According to WC, TiRhP in P-62m (remark: doubtful: it includes the strain energy of another functional's geometry) has a ΔH_f of -1.16 eV/atom.

At the PBEsol+D3 level, NaGaSe2 in I-42d (remark: doubtful: it relaxed to a cell whose proportions differ from the given one's by over 8%) shows a ΔH_f of -0.87 eV/atom.

At the r2SCAN level, Co2RhAl3 in Cmmm shows a ΔH_f of -0.73 eV/atom.

According to PBEsol, BaPd4O8 in R-3m has a ΔH_f of -0.81 eV/atom.

According to HSE06, CdRhNiPb in F-43m has a ΔH_f of -0.05 eV/atom.

According to r2SCAN+D3(BJ), B2Ga2Al3P7 in R3m (remark: doubtful: it includes the strain energy of another functional's geometry) has a ΔH_f of -0.37 eV/atom.

According to r2SCAN-L, LaPtGe3 in I4mm has a ΔH_f of -0.73 eV/atom.

At the r2SCAN level, CdAu2Al in P4/mmm shows a ΔH_f of -0.27 eV/atom.

According to HSE06, VMnAl in I4mm has a ΔH_f of 0.20 eV/atom.

At the HSE06 level, BiSb3Se4Te2 in R3m (remark: doubtful: it includes the strain energy of another functional's geometry) shows a ΔH_f of -0.19 eV/atom.

At the PET-OMAD-S (machine-learned potential) level, GaB2NP2 in P3m1 shows a ΔH_f of -0.48 eV/atom.

According to LDA, SiP in P63mc (remark: doubtful: it includes the strain energy of another functional's geometry) has a ΔH_f of -0.01 eV/atom. Measurements on SiP (Cmc21) find a formation enthalpy of -62 kJ/mol (298 K, relative to white phosphorus).